wurtzite GaN with Sr on 4.17% of the cation sites and Ti on 4.17% of the cation sites, stress-free, one quasi-random Ga44Sr2Ti2N48 cell, lowest unconstrained path found for polarization reversal in 48 formula units by HSE06 on r2SCAN+rVV10 geometries (remark: not checked against measurements) => barrier height for polarization switching 95.9 meV per formula unit
polar o-ZrO2 co-doped with cation-site Ta (6.25%) and anion-site N (3.12%), stress-free, one SQS (Zr30Ta2O62N2), homogeneous switching, polar layers become spacers and spacers become polar by r²SCAN (remark: not checked against measurements; another path to the same state is lower) => barrier height for polarization switching 67.7 meV per formula unit
In-Gd co-doped wurtzite AlN with 16.7% In and 16.7% Gd on the cation sites, 0 GPa, one Al32In8Gd8N48 quasirandom supercell, spatially uniform +P to −P switching through P6_3/mmc by HSE06 on r2SCAN+rVV10 geometries (remark: not checked against measurements) => barrier height for polarization switching 282.9 meV per formula unit
Pca2₁ ZrO2 with 6.25% Sr on cation sites, compensated by vacancies on 3.12% of O sites, biaxially strained (+2%) (001) film, single Zr30Sr2O62 SQS, coherent polarization reversal, O-crossing path through Pbcm (cation planes traversed) by HSE06 on r2SCAN+rVV10 geometries (remark: not checked against measurements) => barrier height for polarization switching 156.9 meV per formula unit
Pca2₁ Hf0.75Zr0.25O2 with 12.5% La on cation sites, compensated by vacancies on 3.12% of O sites, stress-free, single Hf21Zr7La4O62 special quasirandom structure, collective polarization reversal through the Pbcm intermediate with oxygen crossing the cation planes by GGA-PBEsol (remark: not checked against measurements; includes an atom's hop to another site) => barrier height for polarization switching 159.8 meV per formula unit, energy of the switched state referenced to the as-built state, dopants staying on the same sites 28.9 meV per formula unit, Ps = ΔP/2 along the c axis 69.6 μC/cm²
Pca2₁ Hf0.5Zr0.5O2 with 6.25% Er on cation sites, compensated by vacancies on 1.56% of O sites, uniform switching with polar-spacer interchange, (111) film, ε_biax = 0%, one quasirandom Hf15Zr15Er2O63 cell by DFT-LDA (remark: not checked against measurements) => barrier height for polarization switching 43.1 meV per formula unit, energy of the switched state referenced to the as-built state, dopants staying on the same sites 17.0 meV per formula unit, Ps = ΔP/2 along the c axis 51.4 μC/cm²
polar orthorhombic (Pca21) Hf0.5Zr0.5O2 with uncompensated vacancies on 1.56% of the O sites, (001) film at 0% biaxial strain, one quasi-random Hf16Zr16O63 cell, lowest unconstrained path found for polarization reversal in 32 formula units by DFT-LDA (remark: not checked against measurements; a path that begins at a vacancy wasn't tried) => barrier height for polarization switching 34.8 meV per formula unit
Pca2₁ Hf0.5Zr0.5O2 with 6.25% Mg on cation sites, compensated by vacancies on 3.12% of O sites, (111)-oriented film at 0% epitaxial strain, biaxial, one Hf15Zr15Mg2O62 special quasirandom structure, uniform switching through the t-phase by DFT-LDA (remark: not checked against measurements; the tetragonal structure is distorted) => barrier height for polarization switching 26.9 meV per formula unit, energy of the switched state referenced to the as-built state, dopants staying on the same sites 6.3 meV per formula unit, Ps = ΔP/2 along the c axis 47.6 μC/cm²
Pca2₁ ZrO2 with 6.25% In on cation sites, compensated by vacancies on 1.56% of O sites, biaxially strained (-2%) (111) film, single Zr30In2O63 SQS, coherent polarization reversal, O-crossing path through Pbcm (cation planes traversed) by GGA-PBEsol (remark: not checked against measurements) => barrier height for polarization switching 131.8 meV per formula unit, energy of the switched state referenced to the as-built state, dopants staying on the same sites 8.0 meV per formula unit, Ps = ΔP/2 along the c axis 66.2 μC/cm²
Pca2₁ Hf0.5Zr0.5O2 with 3.12% Be on cation sites, compensated by vacancies on 1.56% of O sites, uniform switching with polar-spacer interchange, (111) film, ε_biax = +2%, one quasirandom Zr16Hf15BeO63 cell by HSE06 on r2SCAN+rVV10 geometries (remark: not checked against measurements; may be too low, as this method's own top may lie elsewhere; another path to the same state is lower) => barrier height for polarization switching 38.8 meV per formula unit
polar orthorhombic (Pca21) Hf0.5Zr0.5O2 with Sc on 9.38% of the cation sites and P on 9.38% of the cation sites, zero stress, single Hf13Zr13Sc3P3O64 SQS, lowest-energy unconstrained switching path found, 32 f.u. reversed by r²SCAN (remark: not checked against measurements; may be too low) => barrier height for polarization switching 68.4 meV per formula unit
Ca-Hf co-doped wurtzite AlN with 16.7% Ca and 16.7% Hf on the cation sites, ε = -2% (biaxial), (0001) film, Al32Ca8Hf8N48 SQS supercell, collective wurtzite-to-wurtzite inversion via the layered-hexagonal geometry by DFT-LDA (remark: not checked against measurements) => barrier height for polarization switching 398.3 meV per formula unit, energy of the switched state referenced to the as-built state, dopants staying on the same sites -15.3 meV per formula unit, Ps = ΔP/2 along the c axis 124.7 μC/cm²
Pca2₁ Hf0.5Zr0.5O2 with 12.5% Ti on the cation sites, (001)-oriented film at 0% epitaxial strain, biaxial, one Hf14Zr14Ti4O64 special quasirandom structure, uniform switching through the t-phase by HSE06 on r2SCAN+rVV10 geometries (remark: not checked against measurements; the tetragonal structure is distorted) => barrier height for polarization switching 44.9 meV per formula unit
Ga-Y co-doped wurtzite AlN with 4.17% Ga and 4.17% Y on the cation sites, zero stress, single Al44Ga2Y2N48 SQS, lowest-energy unconstrained switching path found, 48 f.u. reversed by DFT-LDA (remark: not checked against measurements) => barrier height for polarization switching 87.2 meV per formula unit
polar orthorhombic (Pca21) Hf0.5Zr0.5O2 with Sc on 12.5% of the cation sites and W on 6.25% of the cation sites, stress-free, one quasi-random Hf13Zr13Sc4W2O64 cell, uniform polarization reversal with oxygen crossing the cation planes, through Pbcm by HSE06 on r2SCAN+rVV10 geometries (remark: not checked against measurements) => barrier height for polarization switching 193.4 meV per formula unit
wurtzite GaN with Zn on 16.7% of the cation sites and Ge on 16.7% of the cation sites, stress-free, one quasi-random Ga32Zn8Ge8N48 cell, uniform polarization reversal through the layered hexagonal structure by DFT-LDA (remark: not checked against measurements) => barrier height for polarization switching 450.3 meV per formula unit, energy of the switched state referenced to the as-built state, dopants staying on the same sites 0.4 meV per formula unit, Ps = ΔP/2 along the c axis 137.0 μC/cm²
Zn-Ge co-doped wurtzite GaN with 4.17% Zn and 4.17% Ge on the cation sites, 0 GPa, one Ga44Zn2Ge2N48 quasirandom supercell, spatially uniform +P to −P switching through P6_3/mmc by DFT-LDA (remark: not checked against measurements) => barrier height for polarization switching 475.3 meV per formula unit, energy of the switched state referenced to the as-built state, dopants staying on the same sites 0.5 meV per formula unit, Ps = ΔP/2 along the c axis 136.7 μC/cm²
Pca2₁ HfO2 with 6.25% Gd on cation sites, compensated by vacancies on 1.56% of O sites, (001) film, +3% biaxial strain, one Hf30Gd2O63 SQS, lowest-barrier unconstrained switching path found, 32 f.u. by DFT-LDA (remark: not checked against measurements; the path passes a structure below both polar states; its saddle is one of uniform reversal) => barrier height for polarization switching 25.2 meV per formula unit
Pca2₁ ZrO2 with 6.25% Ga on cation sites, compensated by vacancies on 1.56% of O sites, (001)-oriented film at -2% epitaxial strain, biaxial, one Zr30Ga2O63 special quasirandom structure, uniform switching through the t-phase by DFT-LDA (remark: not checked against measurements) => barrier height for polarization switching 45.2 meV per formula unit, energy of the switched state referenced to the as-built state, dopants staying on the same sites 41.9 meV per formula unit, Ps = ΔP/2 along the c axis 51.7 μC/cm²
Pca2₁ ZrO2 with 3.12% Be on cation sites, compensated by vacancies on 1.56% of O sites, uniform switching with polar-spacer interchange, (001) film, ε_biax = 0%, one quasirandom Zr31BeO63 cell by r2SCAN+rVV10 (remark: not checked against measurements) => barrier height for polarization switching 26.5 meV per formula unit, energy of the switched state referenced to the as-built state, dopants staying on the same sites -3.9 meV per formula unit, Ps = ΔP/2 along the c axis 46.3 μC/cm²
Ca-Zr co-doped wurtzite AlN with 16.7% Ca and 16.7% Zr on the cation sites, ε = -1% (biaxial), (0001) film, Al32Ca8Zr8N48 SQS supercell, collective wurtzite-to-wurtzite inversion via the layered-hexagonal geometry by DFT-LDA (remark: not checked against measurements) => barrier height for polarization switching 321.2 meV per formula unit, energy of the switched state referenced to the as-built state, dopants staying on the same sites -17.1 meV per formula unit, Ps = ΔP/2 along the c axis 117.1 μC/cm²
Pca2₁ ZrO2 with 6.25% Ca on cation sites, compensated by vacancies on 3.12% of O sites, biaxially strained (+2%) (001) film, single Zr30Ca2O62 SQS, coherent polarization reversal, O-crossing path through Pbcm (cation planes traversed) by GGA-PBEsol (remark: not checked against measurements; the polar phase is strongly distorted) => barrier height for polarization switching 148.6 meV per formula unit, energy of the switched state referenced to the as-built state, dopants staying on the same sites 2.8 meV per formula unit, Ps = ΔP/2 along the c axis 75.0 μC/cm²
polar orthorhombic (Pca21) HfO2 with Be on 3.12% of the cation sites and compensating vacancies on 1.56% of the O sites, (111) film at 0% biaxial strain, one quasi-random Hf31BeO63 cell, uniform polarization reversal with oxygen crossing the cation planes, through Pbcm by GGA-PBEsol (remark: not checked against measurements) => barrier height for polarization switching 172.4 meV per formula unit, energy of the switched state referenced to the as-built state, dopants staying on the same sites 13.0 meV per formula unit, Ps = ΔP/2 along the c axis 70.1 μC/cm²
Li-Nb co-doped wurtzite GaN with 4.17% Li and 4.17% Nb on the cation sites, zero stress, single Ga44Li2Nb2N48 SQS, lowest-energy unconstrained switching path found, 48 f.u. reversed by GGA-PBEsol (remark: not checked against measurements) => barrier height for polarization switching 104.6 meV per formula unit